Computed values

| crystal | symmetry | system | method | remark | result |
|---|---|---|---|---|---|
| Ru-Al compound RuAl | Pm-3m, cubic | isolated 2.95 nm thick (110) slab, slab of 14 atomic layers, ordered F adlayer (7.9 atoms/nm²) on the top surface, 300 K, transport along [001], projected onto atomic spheres | r2SCAN | magnetic here, unlike the bulk, perhaps spuriously; functionals differ widely on its moments | relative contribution of atomic layer 6 from the top (aluminum and ruthenium) to the ballistic conductance 7.5 %; relative contribution of atomic layer 7 from the top (aluminum and ruthenium) to the ballistic conductance 7.1 %; relative contribution of atomic layer 8 from the top (aluminum and ruthenium) to the ballistic conductance 7.2 %; relative contribution of atomic layer 9 from the top (aluminum and ruthenium) to the ballistic conductance 7.4 %; relative contribution of atomic layer 10 from the top (aluminum and ruthenium) to the ballistic conductance 7.2 %; relative contribution of atomic layer 11 from the top (aluminum and ruthenium) to the ballistic conductance 7.3 % |
| non-crystalline InGaZnO4 | - | Ga atom (bonded to 5 O; to 6 O without the defect; 2.93 Å from the defect) at interstitial H (charge +1; as a hydroxyl; nearest metals In at 2.4 Å, In at 2.6 Å, Ga at 2.9 Å, In at 3.0 Å and Ga at 3.1 Å) | r2SCAN | not checked against measurements; a learned potential made the glass; without the cell's charged background, about 0.2 eV higher per unit of positive charge; with the core hole its sign may differ | initial-state contribution to the Ga 1s binding energy shift from the average over Ga atoms in the defect-free film 0.10 eV; defect-induced initial-state shift in the Ga 1s binding energy of the same atom 0.36 eV |
| V_O + S near the interface of a-HfO2 on a-In3GaZn2O8 | - | distance from interface 1 into the amorphous In3GaZn2O8: 0.5 Å | HISS | one site in one model; not checked against measurements | energy required to remove the S atom to a free neutral atom at fixed defect charge +1 2.76 eV; energy required to remove the S atom to a free neutral atom at fixed defect charge 0 3.56 eV; sulfur binding energy (positive when bound, relative to the free atom) for E_F at the bottom of the conduction band of amorphous In3GaZn2O8 3.56 eV |
| GaN in the flat-layer P6_3/mmc-type hexagonal structure (planarity imposed), 41.7% of cation sites occupied by Y | - | zero stress, one Ga28Y20N48 special quasirandom structure (SQS) | r2SCAN+rVV10 | - | Ga effective coordination number 3.7; mean interatomic distance from Ga to its bonded neighbors 1.993 Å; Y effective coordination number 4.6; mean interatomic distance from Y to its bonded neighbors 2.276 Å; N effective coordination number 3.6; mean interatomic distance from N to its bonded neighbors 2.072 Å |
| column-ordered Sc-substituted GaN (41.7% of cations, whole columns along c) in the layered hexagonal structure with the buckling fixed at zero | - | fully relaxed Ga28Sc20N48 supercell | HSE06 on r2SCAN+rVV10 geometries | this method missed its lab check | calculated band gap (counting any defect levels) 2.8 eV |
| N vacancy near the interface of SiO2 on polar GaN surfaces | - | depth 3.9 Å in GaN, interface 1 = Ga-polar (0001) GaN meeting SiO2, 4 Ga nearest neighbours | TASK | one site in one model; the same calculation in HSE06 missed its lab check | effective correlation energy U for defect charge q = +1 2.47 eV; effective correlation energy U for defect charge q = 0 -0.08 eV |
| amorphous In-Ga-O with In:Ga = 1:2 | - | O atom (bonded to 1 In and 2 Ga; to 3 Ga without the defect; 2.80 Å from the defect) at interstitial H (charge -1; as H on metal; nearest metals Ga at 1.5 Å, Ga at 2.2 Å, Ga at 2.8 Å, Ga at 3.1 Å and Ga at 3.7 Å) | r2SCAN | not checked against measurements; a learned potential made the glass; usually not the lowest form at this charge; includes a lasting rearrangement of the glass; without the cell's charged background, about 0.2 eV higher per unit of positive charge; with the core hole its sign may differ | initial-state contribution to the O 1s binding energy shift from the average over O atoms in the defect-free film -0.64 eV; defect-induced initial-state shift in the O 1s binding energy of the same atom -0.18 eV |
| hafnium at the (10-11)[1-210] symmetric tilt grain boundary in hcp ruthenium | - | solute concentration at the boundary of 1 atom/0.66 nm² | r2SCAN | not checked against measurements | ΔE_seg,FS from substitutional bulk Ru, solute in as-cleaved position, negative if bound -0.84 eV |
| the gas-phase ion-pair formation e⁻ + WCpH2 → WCpH⁺ + H⁻ + e⁻ | - | - | CCSD(T)//ωB97X-D3(BJ) | not checked against measurements; a ground state's spin is unsure | thermodynamic threshold energy at 0 K 8.60 eV |
| amorphous In-Zn-O with In:Zn = 1:2 | - | In atom (bonded to 5 O; to 6 O without the defect; 2.33 Å from the defect) at an O vacancy (charge 0; the missing O was bonded to 3 In and 1 Zn; nearest metals In at 1.2 Å, Zn at 2.1 Å, In at 2.3 Å, In at 3.1 Å and In at 3.2 Å) | r2SCAN | not checked against measurements; a learned potential made the glass; the structure isn't a minimum in HSE06; with the core hole its sign may differ | initial-state contribution to the In 1s binding energy shift from the average over In atoms in the defect-free film 0.00 eV; defect-induced initial-state shift in the In 1s binding energy of the same atom 0.30 eV |
| clean CoSi2(111) surface with Si–Co–Si trilayer termination | - | N atom (in C6H18N3Sn; bonded to 2 C and Sn) of reacted Sn(NMe2)4 (split into C6H18N3Sn (on Co and Si) and C2H6N (on Si)), coverage = 0.91/nm2 | PBEsol ΔSCF on r2SCAN+rVV10 geometries | not checked against measurements; other products may be lower; the hole is probably overscreened in this small cell | N 1s core-electron binding energy shift (ΔCEBE) relative to N attached to 2 C and one Sn in gaseous TDMASn, corrected by adding the work function of the surface without adsorbates 0.03 eV |
| W on In's site with added H near the interface of amorphous Al2O3 on bixbyite In2O3(001) | - | 6.6 Å into the bixbyite In2O3 from interface 1 | HISS | one site in one model; the passivant doesn't stay bonded at the defect; an unsure charge correction; not checked against measurements | H binding energy E_b (vs. free atom, E_F at the bixbyite In2O3 VBM, positive = bound) 5.37 eV; energy cost of removing the bound H as a free atom with E_F at mid-gap of bixbyite-phase In2O3 3.59 eV |
| F adatom on the Mo(110) surface with an initial F areal density of 7.1 nm⁻² | - | supercell area of 1.12 nm² | rev-vdW-DF2 | the layer rearranges into a higher form than its reference, and a lower one may exist | nearest surface Mo distance from adsorbate F 2.09 Å |
| one K atom on free-standing monolayer 1H-WSe2 with one Se vacancy in the upper face | - | - | RPBE on r2SCAN+rVV10 geometries | not checked against measurements | E_a for penetration of the sheet from above, from the landing site 8.67 eV; penetration barrier from below, relative to the landing site 8.19 eV |
| amorphous SiO2 with 4.1 OH per nm² | - | reaction butanal → C4H8O* (in which the surface's O-Si bond parts), 1.45 nm² cell | optB88-vdW//r2SCAN+rVV10 | not checked against measurements; one patch of a glass that a learned potential made; the slab has a lower form | ΔE_rxn (separated reactants → adsorbed products) -1.51 eV |
| bulk SnF4 | I4/mmm | etch reaction SnF4(s) + HI(g) → SnF3I(g) + HF(g) | RPBE//r2SCAN+rVV10 | only r2SCAN+rVV10 has a lab check's verdict | overall ΔE per removed atom -0.44 eV |